hydrogen interstitial defect in a-In-Sn-O, In/Sn = 9/1, charge +1, hydroxyl O bonded to In at 2.24, 2.25 and 2.51 Å, next O at 1.93 Å from H by r2SCAN (remark: a learned potential made the glass; this method's wavenumbers just missed their lab check) => harmonic O-H stretch wavenumber 3379 cm-1, O-H bond length 0.984 Å, Bader charge of H 0.60 e
bare Cu(111) slab, reaction [C6H6N]* + Hf(NO3)4 → NO3* + [C6H6N]Hf(NO3)3 at a full inhibitor layer of aniline (bound by aniline → C6H6N* + ½ H2; 5.4 per nm²), less one molecule per cell,, supercell area of 1.48 nm² by r²SCAN+rVV10 (remark: a surface atom is drawn up, over an unknown barrier; an unconfirmed saddle) => reacting Hf-N distance at the transition state 2.45 Å, reacting Hf-O distance at the transition state (shorter of two) 2.28 Å, reacting Hf-O distance at the transition state (longer of two) 2.73 Å, reacting O-Cu distance at the transition state 2.52 Å, reacting N-Cu distance at the transition state 1.97 Å
alpha-AlF$_3$ (01$\bar{1}$2) slab with one surplus AlF$_3$ formula unit on the surface, reaction Al* + F* + CH4(g) → Al(CH3)* + HF(g) at the added Al atom (originally bonded to 5 F), cell area 1.92 nm² by HSE06-D3(BJ)//r²SCAN+rVV10 (remark: not checked against measurements) => reaction energy of the ligand's uptake 1.71 eV
monoclinic hafnium oxide, As$_{\mathrm{O}}$ center, on O bonded to 4 Hf at 2.20 Å on average, magnetization 0 μB per cell at charge +5 and 1 μB per cell at charge +4, not the lowest-energy form at charge +5 by HSE06 (remark: it has rearranged away from the named sites; one charge is never the lowest (negative U); an unsure charge correction; such energies were too low in their lab check) => vertical emission energy if radiative (electron capture at charge +5) 1.38 eV
silicon-I, S$_{\mathrm{Si}}$ center, total magnetization (μB): 0 for q = +2, 1 for q = +1 by HSE06 (remark: such values missed their lab check) => relaxation energy (charge +2, from the geometry of charge +1) 0.03 eV, Huang Rhys factor (charge +2, from the geometry of charge +1) 0.78, effective phonon energy (charge +2, along the +2/+1 configuration coordinate) 36 meV, relaxation energy (charge +1, from the geometry of charge +2) 0.03 eV, Huang Rhys factor (charge +1, from the geometry of charge +2) 0.78, effective phonon energy (charge +1, along the +2/+1 configuration coordinate) 36 meV
Co substituting for Ir at the Σ3 (112)[1-10] symmetric tilt grain boundary in CsCl-type IrAl, most stable site, one solute atom per 0.88 nm² by r2SCAN => shortest Co-Al distance from the solute 2.50 Å, shortest Co-Ir distance from the solute 2.63 Å, Bader charge of the Co solute -0.74 e, Hirshfeld magnetic moment of the Co solute 1.50 μB, Voronoi volume of the Co solute 13.4 Å³
zinc-blende Ge$_{0.5}$Si$_{0.5}$, Cu$_{\mathrm{i}}$ center, ordered approximant, net defect charge +1 e, 1×10²⁶ defects/m³, e-ph scattering omitted by PBEsol (partly with r²SCAN force constants) + T-matrix and Boltzmann transport (remark: the same calculation in r2SCAN missed its lab check on dopants that give free carriers; the real, disordered material conducts heat much less well) => lattice thermal conductivity at 200 K 60.2 W/(m K), lattice thermal conductivity at 400 K 34.4 W/(m K), lattice thermal conductivity at 600 K 25.1 W/(m K)
vapor-phase elimination of atomic Br from MoBr$_4$ to give MoBr$_3$ by ωB97M-V//ωB97X-D3(BJ) (remark: not checked against measurements) => bond dissociation energy at 0 K 2.65 eV
aqueous oxidation of the Si-Si bond of SiH2(OH)-SiH2PH2 (a cluster model of phosphorus-doped silicon) by HO2⁻, 3 more waters included explicitly, 1 mol dm⁻³ etchant, oxidation proceeds stepwise by PBE0-D3(BJ)/SMD//B3LYP-D4 (remark: this method missed its lab check) => Gibbs energy barrier at 25 °C (largest rise from the reactants or any minimum reached first) 40.6 kJ/mol, log10 of the Eyring rate per bond in s⁻¹ (25 °C, 1 mol/L of etchant) 5.7
F atom loss on electron ionization of gaseous TiH$_2$F$_2$ leaving a rearranged TiH$_2$F⁺ cation and 2 free electrons by CCSD(T)//ωB97X-D3(BJ) (remark: not checked against measurements; a large triples correction) => thermochemical threshold energy at 0 K 13.89 eV
dissociation of adsorbed CH$_2$C(C)O into adsorbed CHC(C)O and H on Mo(111) by r²SCAN+rVV10//rev-vdW-DF2 (remark: not checked against measurements) => reaction energy (each species adsorbed separately) -0.20 eV
single gas-phase pair of neutral In and Re atoms, lowest of the calculated electronic states by scalar-relativistic r²SCAN => highest occupied orbital energy (0.9 Å apart) -5.31 eV, highest occupied orbital energy (1 Å apart) -5.21 eV, highest occupied orbital energy (1.1 Å apart) -5.06 eV, highest occupied orbital energy (1.2 Å apart) -5.05 eV, highest occupied orbital energy (1.3 Å apart) -4.61 eV, highest occupied orbital energy (1.4 Å apart) -5.12 eV
interstitial hydrogen near the Si$_3$N$_4$/Si(001) heterointerface, bonded to 2 Si (charge +1) or 1 Si (charge -1), 8.5 Å into Si from interface 1 by r2SCAN (remark: one site in one model; shallow levels aren't counted) => stable charge with the Fermi level at the VBM of Si 1 e, stable charge with the Fermi level at the CBM of Si -1 e
gaseous Sb(SiMe3)3, name: tris(trimethylsilyl)antimony by ωB97X-D3(BJ) => zero-point energy 9.213 eV
gas-phase reaction Ga(NiPr2)3 → Ga(NHiPr)(NiPr2)2 + propene by ωB97M(2)//PBE0-D3(BJ) (remark: not checked against measurements) => activation enthalpy at 298 K (one step) 270.1 kJ/mol
amorphous In-Zn-O with In:Zn = 1:3, Zn atom (neighbours O at 1.98, 2.04, 2.09 and 2.35 Å; nearest metal Zn at 2.76 Å; 1.94 Å from the defect) at an O vacancy (charge +1; the missing O was bonded to 1 In and 3 Zn; nearest metals Zn at 1.9 Å, Zn at 1.9 Å, Zn at 2.5 Å, In at 2.6 Å and In at 3.3 Å) by HSE06 on r²SCAN geometries (remark: not checked against measurements; a learned potential made the glass; it may ionize in a larger cell; the isotropic part lacks core polarization; this form is never the stable one in HSE06) => isotropic ⁶⁷Zn hyperfine coupling 212 MHz, principal ⁶⁷Zn hyperfine value (smallest in size) 205 MHz, principal ⁶⁷Zn hyperfine value (middle in size) 206 MHz, principal ⁶⁷Zn hyperfine value (largest in size) 224 MHz
the third transition state in the aqueous oxidation of the Si-Ge bond of SiH2(OH)-GeH3 (a cluster model of SiGe) by peracetic acid, 3 further explicit waters, etchant at 1 mol/L, multistep oxidation; at this point: Si-O forms, Ge-O forms, Si-Ge breaks and O-O breaks by B3LYP-D4/C-PCM => Si-Ge distance (bond to the leaving group) 2.507 Å, magnitude of the imaginary frequency 493 cm-1, Si-O distance (forming bond) 2.847 Å, angle between the forming bond and the bond to the leaving group 104 degrees
hydrolytic cleavage of the silicon–oxygen bond of the SiO$_2$ model compound Si(OSiH$_3$)$_2$Cl-OSiH$_3$ by H$_3$O⁺ in aqueous acid, microsolvated by 3 additional waters, etchant at 1 mol L⁻¹, second alternative to the lowest-energy path found, associative mechanism by r²SCAN-D4/SMD//B3LYP-D4 (remark: this method missed its lab check; probably too high, as the hydronium must stay beside the bond) => Gibbs energy barrier at 25 °C (largest rise from the reactants or any minimum reached first) 125.5 kJ/mol
SrIrIn4 in Pmma, r2SCAN structure, axes b < c < a by HSE06 + Boltzmann transport with a constant mean free path (remark: the same calculation in r2SCAN missed its lab check) => ordinary weak-field Hall coefficient at 295 K (negative if electron-like) (field along a) 8.18 ×10⁻¹⁰ m³/C, ordinary weak-field Hall coefficient at 295 K (negative if electron-like) (field along b) 4.67 ×10⁻¹⁰ m³/C, ordinary weak-field Hall coefficient at 295 K (negative if electron-like) (field along c) 10.0 ×10⁻¹⁰ m³/C, ordinary weak-field Hall coefficient at 295 K (negative if electron-like) (averaged over directions) 7.63 ×10⁻¹⁰ m³/C
IGZO in P2/m, No. 10, (Al$_{\mathrm{Ga}}$ + O$_{\mathrm{i}}$) complex, Ga and Zn ordered in rows, charge +1, spin 1/2, about Cs symmetry, nucleus: O with 1 Zn at 2.00 Å and 3 In at 2.15 to 2.18 Å, 3.77 Å from the atom with the most spin, mean of 2 alike by HSE06 => isotropic ¹⁷O hyperfine coupling a -5.32 MHz, axial ¹⁷O hyperfine coupling b (A∥ = a + 2b) -4.86 MHz, quadrupole coupling eQVzz/h of ¹⁷O 0.81 MHz, field-gradient asymmetry η 0.67, net spin on the atom (in its Voronoi cell) 0.027 electrons, net s spin on the atom (in its PAW sphere) 0.001 electrons
PdAl in P2$_1$3, No. 198, 0.2 at% Pd above stoichiometry by PBEsol + transition-state theory with r²SCAN vibrations (remark: the same calculation in r2SCAN missed its lab check on diffusion in compounds) => Arrhenius activation energy at 300 °C of the net-transport (not tracer) diffusivity of whole formula units 2.11 eV, log10 of the net-transport (not tracer) diffusivity of whole formula units in cm²/s at 100 °C -33.0, log10 of the net-transport (not tracer) diffusivity of whole formula units in cm²/s at 300 °C -23.0, log10 of the net-transport (not tracer) diffusivity of whole formula units in cm²/s at 400 °C -20.3
gas-phase reaction AlBr3(thf) → AlBr3 + THF, thf: tetrahydrofuran by a collision-limit estimate on r²SCAN-D4//PBE0-D3(BJ) (remark: not checked against measurements) => log10 of an upper bound on the high-pressure rate constant in s⁻¹ (200 °C) 2.5, log10 of an upper bound on the high-pressure rate constant in s⁻¹ (300 °C) 5.3, log10 of an upper bound on the high-pressure rate constant in s⁻¹ (400 °C) 7.2
CaF2 in Fm-3m, P on F's site by r²SCAN with HSE06 band edges (remark: the host's gap may be too narrow) => transition level above valence band (-1/-2) 7.18 eV, transition level below conduction band (-1/-2) 2.26 eV
the gas-phase dissociative electron attachment e⁻ + AlH(vinyl) → Al(vinyl)⁻ + H by CCSD(T)//ωB97X-D3(BJ) (remark: not checked against measurements) => thermochemical threshold energy at 0 K 1.79 eV
single Cu adatom on Co(0001) with Ir in a quarter of its top layer by transition-state theory on r²SCAN+rVV10 with RPBE's prefactor (remark: not checked against measurements; the added element's arrangement is assumed) => rate per path of hopping in the easiest direction (25 °C) 2.2e+10 s⁻¹, rate per path of hopping in the easiest direction (100 °C) 5.2e+10 s⁻¹
a-InGaZnO (In:Ga:Zn = 10:1:1), Zn atom (neighbours O at 1.91, 1.93, 2.00 and 2.06 Å; nearest metal In at 2.84 Å), no defects, quench #3 by HSE06 ΔSCF on r²SCAN geometries (remark: not checked against measurements; a learned potential made the glass) => core-level Zn 2p binding-energy shift (relative to its element's mean in the defect-free film) 0.43 eV
amorphous SiO$_2$ surface with OH at an areal density of 4.1 nm⁻², surface O atom (bonded to Si, and to Si of the adsorbate; 0.7 Å below the adsorbate-free surface's top heavy atom; one of 3 alike) beside the adsorbed product of the step O-H* + (O)2Si(SiCl3)Cl* → (O)3Si(SiCl3)* + HCl (earlier: Si2Cl6 binds at O-H and loses Cl as HCl, then the grafted group loses Cl as HCl to another O-H; SiCl3 = trichlorosilyl), areal coverage of 0.69 per square nanometer by HSE06 ΔSCF on r²SCAN+rVV10 geometries (remark: its lab check passed, but had no case like this; one small patch, and a learned potential made the glass; the surface is metastable, as it has a lower form; the product may have lower forms) => core-level O 1s binding energy (from the vacuum level of the adsorbate-free surface, calibrated to one measured line) 538.24 eV, core-level O 1s binding-energy shift (relative to the substrate's own line) 0.07 eV
clean α-Al$_2$O$_3$(0001), Cl atom (in CH3Cl2Si; bonded to Si) of reacted SiMeCl3 (split into CH3Cl2Si (on Al and O) and Cl (on Al)), areal coverage of 0.73 per square nanometer by r²SCAN+rVV10 (remark: other products may be lower) => bond length Cl-Si 2.04 Å, height above the adsorbate-free surface's top heavy atom 2.7 Å
HF$_2$⁻ attack on a Si(NH$_2$)$_3$-N(CH$_3$)SiH$_3$ cluster representing SiCN with Si–N bond rupture in aqueous medium, extra explicit waters: 3, etchant: 1 M, mechanism: associative by LC-ωPBE-D3(BJ)/SMD//B3LYP-D4 (remark: this method missed its lab check) => Gibbs energy of the product complex relative to the separated reactants (25 °C) -15.8 kJ/mol
Ru(0001) (clean surface), Al atom (in CH3Al; bonded to C, and to 3 Ru of the surface) of reacted AlMe2Cl (split into CH3Al (on Ru), CH3 (on Ru) and Cl (on Ru)), areal coverage of 0.99 per square nanometer by PBEsol ΔSCF on r²SCAN+rVV10 geometries (remark: its lab check passed, but had no case like this; its calibration, in a metal, may not carry over; other products may be lower) => core-level Al 2p3/2 binding energy (from the Fermi level, calibrated to one measured line) 72.28 eV
amorphous In-Ga-O with In:Ga = 2:1, Ga atom (bonded to 5 O; to 4 O without the defect; 2.61 Å from the defect) at interstitial H (charge +1; as a hydroxyl; nearest metals Ga at 2.5 Å, Ga at 2.6 Å, In at 2.7 Å, In at 2.8 Å and In at 2.9 Å) by r2SCAN (remark: not checked against measurements; a learned potential made the glass; without the cell's charged background, about 0.2 eV higher per unit of positive charge; with the core hole its sign may differ) => initial-state Ga 1s binding-energy shift (relative to its element's mean in the defect-free film) 0.23 eV, initial-state Ga 1s binding-energy shift (relative to the same atom without the defect) 0.14 eV
β-gallium oxide, Fe$_{\mathrm{Ga}}$ center, 6-fold O-coordinated Ga site, mean distance 2.00 Å, total magnetic moment 5 μB for q = 0 and 4 μB for q = -1 by HSE06 (remark: this level is far from its measurements; such energies were too low in their lab check) => vertical photoionization energy (electron release from charge -1) 1.42 eV